Calculated properties

Q: What does r2SCAN give for VFe3Co2 (C2/m)?
A: The N(E_F) is 0.57 per eV per atom.

Task: estimate the r2SCAN result for Ca5Pd2Bi (I4/mcm).
Answer: unscreened intraband plasma energy 2.30 eV, lowest bare plasma energy over all polarisations 1.91 eV, lowest volume plasmon energy E_p 10.47 eV, opaque-surface solar absorptance α_sol 51 %, T_vis of a 10 nm film 41 % and bandwidth of hyperbolic dispersion 0.00 eV